Simulation summary

Task: estimate the r2SCAN+U+rVV10 result for Mn2NaRb3Br8 [P-3m1, #164].
Answer: magnetic moment per atom 0.00 μ_B/atom

Q: What does r2SCAN+rVV10 give for Rb4TeI7 [C2/m]?
A: The magnetic moment per atom is 0.00 μ_B/atom.

Task: estimate the r2SCAN+U result for FeCo4La3Sr2O15 [R3m, #160].
Answer: magnetic moment per atom 0.44 μ_B/atom

Task: estimate the r2SCAN+U result for Li2Ni3F8 [C2/m].
Answer: magnetic moment per atom 0.46 μ_B/atom

Task: estimate the r²SCAN result for MnCo2PtN [P4/mmm].
Answer: magnetic moment per atom 1.47 μ_B/atom

Q: What does r²SCAN give for Li6AgF12 [R-3]?
A: The magnetic moment per atom is 0.05 μ_B/atom.

Task: estimate the r2SCAN+rVV10 result for MnCe2Tl3Se6 [C2/m, #12].
Answer: magnetic moment per atom 0.00 μ_B/atom

Q: What does r²SCAN give for Ti6PtSn [Pm-3]?
A: The magnetic moment per atom is 0.06 μ_B/atom.

Q: What does r2SCAN+U give for Fe3O4 [Cmcm, #63]?
A: The magnetic moment per atom is 0.00 μ_B/atom.
When Fe3O4 (inverse spinel, Fd-3m) is measured, the saturation moment per atom is 0.57 μB (0 K, rounded value).

Q: What does r²SCAN give for monoclinic Nb2CuO6 [P21/c, #14]?
A: The magnetic moment per atom is 0.00 μ_B/atom.

Task: estimate the r2SCAN+U result for Np(SeO3)2 [P21/c].
Answer: magnetic moment per atom 0.33 μ_B/atom

Q: What does r²SCAN give for Ir3Co [I4/mmm, #139]?
A: The magnetic moment per atom is 0.66 μ_B/atom.